Calculated properties

Formula  Symmetry  Functional  Remark  Result
SrBiO3 (strontium bismuth oxide)  R-3, no. 148  DFT-r2SCAN  -  ω_p 0.51 eV; root-mean-square Fermi velocity 1.94 ×10⁵ m/s; figure of merit ρ_0λ 371 ×10⁻¹⁶ Ω m²; minimum plasma frequency 0.07 eV; ħω_p (max) 0.62 eV; product of bulk resistivity and mean free path (ρ_0λ) along the optimal axis 249 ×10⁻¹⁶ Ω m²
YPtCu4 intermetallic  F-43m, no. 216  DFT-r2SCAN  -  yttrium 4d density of states at the Fermi energy per eV per yttrium atom 1.41; platinum 5d density of states at the Fermi energy per eV per platinum atom 0.17; copper 3d density of states at the Fermi energy per eV per copper atom 0.20
BaSrPt2Ga2 intermetallic  P-3m1, no. 164  DFT-r2SCAN  -  NN Pt–Ga separation 2.51 Å; NN Sr–Pt separation 3.34 Å; NN Ba–Ga separation 3.50 Å
BaMg2IrZn intermetallic  P4/mmm, no. 123  DFT-r2SCAN  -  interband ε_2 at 0.5 eV 10; interband ε_2 at 0.75 eV 6.0; interband ε_2 at 1 eV 3.8; interband ε_2 at 1.25 eV 2.8; interband ε_2 at 1.5 eV 2.8; interband ε_2 at 2 eV 9.1
SrGa2Cl8  P2/c  r²SCAN+rVV10  -  cell volume per atom 27.4 Å³ per atom
NaCaBr2Cl  Cmcm, no. 63  r²SCAN+rVV10  -  electron mass parallel to the a-axis 0.42 m_e; electron effective mass along b 1.1 m_e; electron effective mass m_e* along the c direction 1.9 m_e
Zr2CTe  P63/mmc  DFT-r2SCAN  -  E_form -1.05 eV atom⁻¹
Ba2AgZn3Al4 intermetallic  P-4m2, no. 115  DFT-r2SCAN  -  ω_p 4.59 eV; root-mean-square Fermi velocity 6.14 ×10⁵ m/s; figure of merit ρ_0λ 15.0 ×10⁻¹⁶ Ω m²; minimum plasma frequency 3.82 eV; ħω_p (max) 4.92 eV; product of bulk resistivity and mean free path (ρ_0λ) along the optimal axis 12.8 ×10⁻¹⁶ Ω m²
Ac2Sc2Ge2C  I4/mmm, no. 139  DFT-r2SCAN  -  actinium 6d density of states at the Fermi energy per eV per actinium atom 0.12; actinium 5f density of states at the Fermi energy per eV per actinium atom 0.016; scandium 3d density of states at the Fermi energy per eV per scandium atom 0.065; germanium 4s density of states at the Fermi energy per eV per germanium atom 0.001; germanium 4p density of states at the Fermi energy per eV per germanium atom 0.029; carbon 2p density of states at the Fermi energy per eV per carbon atom 0.029
Zr3Cu3Al2  P-62m  DFT-r2SCAN  -  interband ε_2 at 3 eV 12; interband ε_2 at 5 eV 8.7
Zr2CuP  Amm2  DFT-r2SCAN  metallic, and in good metals electrons carry most of the heat  κ_e (Wiedemann–Franz, 300 K) 26 W/mK; Pugh's ductility index (B/G) 1.69; longitudinal wave velocity 6.37 km s⁻¹; v_t 3.66 km s⁻¹; Debye sound velocity v_D 4.07 km s⁻¹; Debye temperature 470 K; lower limit of lattice thermal conductivity 1.1 W/mK
Np3PuO8 (neptunium plutonium oxide)  Pm-3m, no. 221  DFT-r2SCAN  -  E_form -3.65 eV atom⁻¹
ZrTi2InN (zirconium titanium indium nitride)  P4/mmm, no. 123  DFT-r2SCAN  -  DOS at the Fermi level 0.45 per eV per atom
C3H16As2N2O8  C2/c, no. 15  r²SCAN+rVV10 shifted to the HSE06 gap  -  zero-frequency electronic refractive index 1.61; optical dielectric constant 2.60; refractive index at 589 nm 1.63; Δn(λ → ∞) 0.026; birefringence value (Δn) at λ = 589 nm 0.026; constringence 65
CoNb3Se8 (cobalt niobium selenide)  Pmm2, no. 25  r²SCAN+rVV10  -  NN Co–Se separation 2.35 Å; NN Nb–Se separation 2.59 Å
iridium  -  DFT-r2SCAN  -  number of electrons in occupied 5d states per Ir atom 7.8; centroid of the occupied Ir 5d PDOS (E_F = 0) -4.02 eV